First-principles data

With MACE-MPA-0 (machine-learned potential), we obtain for tetragonal CdPb (space group P4/mmm, tetragonal) (remark: doubtful: the cell and its end members may not have kept one structure) a mixing energy relative to Pb and Cd in the Fm-3m structure of 46.22 meV atom⁻¹.